Simulation summary

compound & space group & method & remark & result \\
\hline
NdNiB5O10 & P21/c & hybrid DFT (HSE06) & 4f levels left out & calculated band-gap energy 5.19 eV \\
tetragonal Br2 Cl2 Rb2 Sn1 & I4/mmm & r2SCAN+rVV10 shifted to the HSE06 gap & - & refractive index extrapolated to infinite wavelength 1.99; high-frequency dielectric constant 3.94; refractive index n (λ = 589 nm) 2.24; double refraction at long wavelengths 0.137; Δn at 589 nm 0.392; photon energy hν at the 1 per micron onset of direct absorption 1.91 eV \\